Calculated properties

At the PBE0-D3(BJ) on r2SCAN+rVV10 geometries level, one H2 molecule in amorphous sp²-bonded BN (at one cell's lowest site, centred 2.99 Å from the nearest atom of the undisturbed glass, closest contact H to N 2.99 Å) (remark: not checked against measurements; the glass is a bond-switching model; for the intact gas, which may also react with the glass) shows a solution energy (from the free gas, negative if bound) of -0.18 eV.
According to B2GP-PLYP-D3(BJ)//ωB97X-D3(BJ), the gas-phase ion-pair formation e⁻ + Ir(CO)(PMe3) → Ir(CO)⁻ + PMe3⁺ + e⁻ (remark: not checked against measurements; includes a large, rough spin-orbit shift) has a thermochemical threshold energy at 0 K of 8.71 eV.
At the ωB97M-V/SMD//B3LYP-D4 level, the aqueous cleavage of the In-As bond of InCl2(H2O)-AsH2 (a cluster model of InAs) by OH⁻ (3 further explicit waters, etchant at 1 mol/L, hydrolysis) (remark: this method missed its lab check; includes the metal's uptake of water; the metal may hold too few waters) shows a Gibbs energy of the reactant complex relative to the separated reactants (25 °C) of -41.2 kJ/mol, a Gibbs energy of the first transition state relative to the separated reactants (3 H transfers, 25 °C) of 73.6 kJ/mol, a Gibbs energy of the intermediate relative to the separated reactants (with the bond whole and no new group other than water on the metal, 25 °C) of 7.6 kJ/mol, a Gibbs energy of the second transition state relative to the separated reactants (In-As breaks, 25 °C) of 8.2 kJ/mol and a Gibbs energy of the product complex relative to the separated reactants (25 °C) of 1.1 kJ/mol.
According to RPBE-D3//r2SCAN+rVV10, Co(acac)2 adsorbed on α-cristobalite SiO2(101) with 4.9 single silanols per nm² (coverage 0.61 per nm², intact) (remark: the same calculation in r2SCAN+rVV10 missed its lab check) has an adsorption energy (negative if bound) of -1.18 eV.
At the PBE0-D3(BJ)//ωB97X-D3(BJ) level, gaseous Zn(iPr)2 (name: diisopropylzinc) (remark: not checked against measurements; the ion is at best metastable) shows an adiabatic electron affinity of -0.30 eV and an anion vertical detachment energy of 0.34 eV.
At the RPBE on r2SCAN geometries level, Ti_Os at the (0001) I2 stacking fault in hexagonal Os (P63/mmc, No. 194) (remark: not checked against measurements) shows a segregation energy (on the site nearest the fault plane, negative if bound) of -0.288 eV.
According to r²SCAN, a boron–hafnium defect pair (B_Si–Hf_Si) in beta-Si3N4 (charge -1, C1 but nearly Cs symmetry, local vibrational mode: the 3rd highest of 3, in a phonon gap) (remark: its lab check passed, but had no case like this; may lie within the host's longitudinal optical band) has an isotope shift of the harmonic wavenumber (¹⁰B in place of ¹¹B at the defect's B) of 6.5 cm-1 and an isotope shift of the harmonic wavenumber (¹⁵N in place of ¹⁴N at an N 1.78 Å from the defect's B) of -5.5 cm-1.
According to r2SCAN with half a core hole, the O atom (of those within 4 Å) whose 1s level changes most at an O vacancy (charge +2) in amorphous 1:2:1 indium-gallium-zinc oxide (remark: such values missed their lab check; a learned potential made the glass; some sites include a lasting rearrangement of the glass) has a centroid of the O K-edge absorption (over 528 to 548 eV, with 1 eV broadening, calibrated to ZnO's measured peak, highest of 16 sites) of 539.34 eV, a scatter (1σ) of the centroid of the O K-edge absorption (over 16 sites) of 0.30 eV, a shift of the onset of the O K-edge absorption (relative to the same atom without the defect, mean over 16 sites) of -0.12 eV, a shift of the onset of the O K-edge absorption (relative to the same atom without the defect, lowest of 16 sites) of -1.22 eV, a shift of the onset of the O K-edge absorption (relative to the same atom without the defect, highest of 16 sites) of 0.65 eV and a scatter (1σ) of the shift of the onset of the O K-edge absorption (over 16 sites) of 0.47 eV.
At the HISS level, a C_3≡Si• defect near the interface of SiO2 on the polar faces of 4H-SiC (0.8 Å into the 4H-SiC from interface 1, the Si face, (0001), of 4H-SiC against SiO2, total charge 0, reaction: Si-H → bare Si + H in a nearby bond) (remark: one path at one site in one model; the bonds that change differ from those named; an end point may not be fully relaxed; the path dips below its end; the reactants have a lower arrangement; the same calculation in HSE06 missed its lab check) shows a reaction energy (final less initial state) of 2.24 eV.
According to ωB97M-V//ωB97X-D3(BJ), the gas-phase electron–SiOI2 collision process yielding the SiI2⁺ fragment ion, a neutral O atom and 2 free electrons (remark: not checked against measurements) has a thermochemical threshold energy at 0 K of 14.17 eV.
At the r²SCAN level, Si substituting for Ni at the Σ3 (111)[1-10] symmetric tilt grain boundary in CsCl-type NiAl (one solute atom per 0.57 nm²) (remark: not checked against measurements) shows a Rice-Wang change in the work of separation per solute atom (negative if embrittling) (solute at its most stable site on either fracture surface) of -1.34 eV, a change in the work of separation per area (solute at its most stable site on either fracture surface) of -0.38 J/m² and a free-surface segregation energy from a substitutional site in bulk NiAl (negative if bound) (solute at its most stable site on either fracture surface) of -2.64 eV.
According to RPBE on rescaled rev-vdW-DF2 geometries, Si* on Ir(100) (1.7 Si/nm², most stable site) (remark: the same calculation in rev-vdW-DF2 missed its lab check on pure metals; the real surface reconstructs, unlike this one) has an adsorption energy (Si taken from solid Si, negative if exothermic) of -2.14 eV.
According to harmonic transition-state theory on rev-vdW-DF2, the reaction Ru(tmm)(CO)3* → Ru(CH2C(CH)CH2)(CO)3* + H* on Al-terminated RuAl(100) precovered with 1.9 tmm per nm² (1.61 nm² cell, tmm: trimethylenemethane) (remark: this method missed its lab check on clean surfaces' barriers; any barrier to entering the layer is left out; may be too fast, as any rise to the separated fragments isn't counted) has a log10 of the reaction probability per collision from the gas (300 °C, if the layer doesn't block it) of -1.0.
At the optB88-vdW level, C (P63/mmc) (graphitic structure, in tension along [0001], other stresses relaxed) (remark: the same calculation in r2SCAN+rVV10 missed its lab check) shows an ideal tensile strength (first peak of the true stress) of 2.36 GPa.
According to rev-vdW-DF2, CH3C(O)CHCO/Cu(111) (remark: this method missed its lab check) has an adsorption energy (negative if bound) of -0.96 eV and a formation energy (against CH4(g), H2O(g) and H2(g)) of 5.36 eV.
At the PBE0-D3(BJ)//ωB97X-D3(BJ) level, the SiH2N(CH3)2 + OH abstraction channel of the gas-phase O + SiH3N(CH3)2 reaction shows a reaction enthalpy at 298 K of -70.6 kJ/mol.
At the r²SCAN level, an O atom (bonded to 1 In and 3 Zn at 1.99 to 2.11 Å) in a-InZnO (In:Zn = 1:2) (pristine, quenched model 1) (remark: such values missed their lab check; a learned potential made the glass) shows a quadrupole coupling C_Q of ¹⁷O of 2.79 MHz and a field-gradient asymmetry η of 0.82.
At the r²SCAN level, β-Ga2O3:Ti (C2/m) with [Ti] = 3.2×10²¹ cm⁻³ (8.33% of the Ga sites) (periodic array of neutral dopants, site beside 6 O, at the undoped r2SCAN lattice) (remark: the same calculation in HSE06 missed its lab check; dopant states pin the Fermi level, so the carrier count is an estimate) shows a change from spin-orbit coupling in the optical effective mass (undoped host with as many electrons in rigid bands) of 0.0 %.
According to binary-encounter-Bethe (BEB) theory on Hartree-Fock orbitals with an ωB97M-V threshold, gaseous SnCl2Br2 (name: dibromodichlorotin) (remark: not checked against measurements) has a total electron-impact ionization cross section at 100 eV of 15.4 Å², a total electron-impact ionization cross section at 200 eV of 11.7 Å², a total electron-impact ionization cross section at 500 eV of 6.61 Å² and a total electron-impact ionization cross section at 1000 eV of 3.94 Å².
According to optB88-vdW//r2SCAN+rVV10, MoO2Cl2 adsorbed on a full inhibitor layer of acetic acid (bound by AcOH + OH* → C2H3O2* + H2O; 5.7 per nm²), less one molecule per cell, on wurtzite CoO(0001) with 5.7 bridging OH per nm² (a model of cobalt's native oxide) (1.40 nm² cell) (remark: not checked against measurements; includes a rearrangement of the surface; this method nearly closes the oxide's gap) has a molecular adsorption energy (negative if bound) of -1.87 eV.
At the HSE06 level, a lithium–vacancy defect pair (Li_Zn–Va_O) in monoclinic indium gallium zinc oxide (InGaZnO4) (P2/m, No. 10) (chemically ordered cations, lowest-energy relaxed structure in each charge state) (remark: not checked against measurements) shows a transition level above the valence band top at a hydrostatic volume change of -1.5% (+1/-1) of 2.866 eV, a transition level above the valence band top at a hydrostatic volume change of +1.5% (+1/-1) of 2.915 eV, a transition level above the valence band top at -2% biaxial strain in the (001) plane (+1/-1) of 2.877 eV, a transition level above the valence band top at -1% strain under uniaxial stress along [100] (+1/-1) of 2.873 eV and a transition level above the valence band top at +1% strain under uniaxial stress along [100] (+1/-1) of 2.904 eV.
According to CCSD(T)//ωB97X-D3(BJ), the gas-phase DEA reaction AsOI + e⁻ → AsO⁻ + I (remark: not checked against measurements) has a thermochemical threshold energy at 0 K of 0.86 eV.
According to ωB97M-V//ωB97X-D3(BJ), formation of the O⁺ fragment ion from gaseous YO(OH)⁺ by neutral loss of Y(OH) (remark: not checked against measurements) has a dissociation energy at 0 K of 11.81 eV.
At the LDA level, polar orthorhombic (Pca21) HfO2 with Gd on 3.12% of the cation sites, Sc on 3.12% of the cation sites and compensating vacancies on 1.56% of the O sites (stress-free, one quasi-random Hf30GdScO63 cell, uniform polarization reversal through the tetragonal structure) (remark: the same calculation in r2SCAN+rVV10 missed its lab check; real films switch at far lower fields) shows an intrinsic coercive field from the path's steepest slope (forward) of 14.8 MV/cm and an intrinsic coercive field from the path's steepest slope (backward) of 13.6 MV/cm.
According to r²SCAN, the 108 O atoms in a-InGaO (In:Ga = 2:1) (pristine, quenched model 1) (remark: such values missed their lab check; a learned potential made the glass) has a mean size of the quadrupole coupling C_Q of ¹⁷O (over all) of 3.90 MHz, a mean size of the quadrupole coupling C_Q of ¹⁷O (over the 60 bonded to 3 metals) of 4.90 MHz and a mean size of the quadrupole coupling C_Q of ¹⁷O (over the 48 bonded to 4 metals) of 2.65 MHz.
According to r2SCAN on r2SCAN+rVV10 geometries, a free-standing ZrO2 slab (parent phase: tetragonal P42/nmc, orientation: (112), cation layers: 8) (O exchanged for NH on both surfaces at 1 per 37 Å² each, indexed to lattice parameters 3.6, 3.6 and 5.2 Å) (remark: not checked against measurements; it may have no barrier to the lower form; only metastable) has a surface energy (mean of both faces, relative to the crystal and free NH3 and H2O at 0 K) of 2.13 J/m2, an energy relative to the bulk monoclinic (P21/c) phase and free NH3 and H2O at 0 K of 694.6 meV per cation and an energy change from the bare film (per O replaced by NH, taking up NH3 and giving off H2O, negative if favorable) of 0.967 eV.
At the transition-state theory with Eckart tunneling on PW6B95-D3(BJ)//ωB97X-D3(BJ) level, the gas-phase protolysis Ru(EtCp)(dmpd) + CH3OH → Ru(CH3O)(EtCp) + Hdmpd (Hdmpd: 2,4-dimethyl-1,3-pentadiene, dmpd: 2,4-dimethylpentadienyl) (remark: the same calculation in ωB97M-V missed its lab check on rates) shows a log10 of the rate constant in cm³ molecule⁻¹ s⁻¹ (100 °C, high-pressure limit) of -29.5, a log10 of the rate constant in cm³ molecule⁻¹ s⁻¹ (200 °C, high-pressure limit) of -24.9, a log10 of the rate constant in cm³ molecule⁻¹ s⁻¹ (300 °C, high-pressure limit) of -22.9 and a log10 of the rate constant in cm³ molecule⁻¹ s⁻¹ (400 °C, high-pressure limit) of -21.7.
According to PBE0-D3(BJ)/SMD//B3LYP-D4, the Si-N cleavage reaction in silicon nitride wet etching by aqueous HF2⁻ (model cluster Si(NH2)(OH)2-NH2) (associative pathway, 3 additional explicit waters, etchant concentration 1 mol/L) (remark: this method missed its lab check) has a Gibbs energy of the reactant complex relative to the separated reactants (25 °C) of -3.3 kJ/mol, a Gibbs energy of the first transition state relative to the separated reactants (Si-F forms, 25 °C) of 40.3 kJ/mol, a Gibbs energy of the first intermediate relative to the separated reactants (adduct, 25 °C) of -26.2 kJ/mol, a Gibbs energy of the second intermediate relative to the separated reactants (adduct, 25 °C) of -31.9 kJ/mol, a Gibbs energy of the second transition state relative to the separated reactants (Si-N breaks, 25 °C) of -14.2 kJ/mol and a Gibbs energy of the product complex relative to the separated reactants (25 °C) of -54.3 kJ/mol.
According to rev-vdW-DF2, *Al(CH3CH(CH2)CH3)3Cl + *Ti(CH3)Cl2 → *Al(CH3CH(CH2)CH3)2Cl + *Ti(CH3CH(CH2)CH3)(CH3)Cl2 over Al3Ti(110) (Al-terminated) has a Al-C distance in the transition state (breaking bond) of 2.37 Å, a C-Ti distance in the transition state (forming bond) of 2.38 Å, a magnitude of the transition state's imaginary frequency (rigid slab) of 174 cm-1, a net Bader charge on the adsorbate in the transition state of -1.70 e and a zero-point correction to the forward barrier of 0.04 eV.
At the HSE06 level, a nitrogen–vacancy defect pair (N_O–Va_O) in orthorhombic hafnium oxide (HfO2) (Pca21, No. 29) (charge 0, spin 1/2, on the O site with 3 Hf at a mean 2.10 Å and the O site with 4 Hf at a mean 2.18 Å, about C1 symmetry, nucleus: N with 4 Hf at 2.07 to 2.21 Å, part of the defect, 4.47 Å from the atom with the most spin) (remark: the electron may be partly the host's own) shows a principal ¹⁴N hyperfine value (smallest in size) of 2.59 MHz, a principal ¹⁴N hyperfine value (middle in size) of 2.65 MHz, a principal ¹⁴N hyperfine value (largest in size) of 8.38 MHz and a core-polarization part of the isotropic ¹⁴N hyperfine coupling of -1.54 MHz.
According to r2SCAN-D4//PBE0-D3(BJ), the gas-phase reaction Se(OiPr)2 + H2O → Se(OH)(OiPr) + iPrOH (remark: not checked against measurements) has a reaction enthalpy at 298 K of 16.5 kJ/mol.
At the ωB97M-V/SMD//B3LYP-D4 with no outer waters level, the aqueous conversion of [CuF(OH)(H2O)3] (square pyramidal, doublet) to [CuF(OH)(H2O)4] (octahedral, doublet) (balanced by liquid water) (remark: not checked against measurements) shows a standard Gibbs energy change at 25 °C of 6.0 kJ/mol.